First-principles data

| Crystal | Space group | System | Theory | Result | experiment |
|---|---|---|---|---|---|
| Co3Pt4Cu | P4/mmm | - | GGA-PBEsol | mean atomic volume 13.0 Å^3/atom | - |
| TiMoTaC3 | C2/m | - | PET-OMat-S (machine-learned potential) | transverse wave speed c_T in a polycrystalline solid 4.377 km/s; Debye temperature from elastic constants 658.4 K | - |
| BaPdS2 | Cmcm, No. 63 | - | HSE | theoretical minimum direct band gap 1.493 eV | - |
| TiNi3 | I4/mmm | - | GGA-PBEsol | formation energy per atom -0.44 eV per atom | TiNi3 (P63/mmc): formation enthalpy -140.3 kJ/mol |
| Au3CoSn3 | R-3 | - | r²SCAN | average DOS within approximately ±0.4 eV of the Fermi level 0.425 states/eV per atom; spin polarization near the Fermi level -16.91 %; largest on-site spin moment 1.653 μB | - |
| CsErO2 | R-3m | - | r2SCAN-L | theoretical E_g 2.04 eV | - |
| Mg2GeSiO6 | Cc | -1.2% uniaxial strain along [001] | DFT-LDA | theoretical minimum direct band gap 3.552 eV | - |
| VAl2Fe | I-4m2, No. 119 | - | GGA-PBEsol | total magnetic moment per atom 0.11 μB/atom | - |
| TiMoS2Te2 | P-6m2, No. 187 | on the lattice of HfMoS2Te2 | rev-vdW-DF2 | total magnetic moment per atom 0.03 μB/atom | - |
| HfAuMn | I4mm | on the lattice of HfPdMn | HISS | total magnetic moment per atom 0.00 μB/atom | - |
| Sr2Cu2CdO2Se2 | I4/mmm, No. 139 | - | GAM | mean atomic volume 19.9 Å^3/atom | - |
| ScInSe2 | P-3m1 | - | GGA-PBEsol | formation energy per atom -1.15 eV per atom | - |